First-principles data

compound, case, method, remark, quadrupole coupling C_Q of ¹¹⁵In [MHz], field-gradient asymmetry η
amorphous InGaZnO4 of low density (5.24 g/cm³), "In atom (bonded to 6 O; 3.62 Å from the defect) at interstitial H (charge +1; as a hydroxyl; nearest metals Zn at 2.6 Å, Zn at 2.6 Å, In at 2.8 Å, In at 2.9 Å and Ga at 3.2 Å)", r2SCAN, "such values missed their lab check, which had only other elements; a learned potential made the glass", 128, 0.20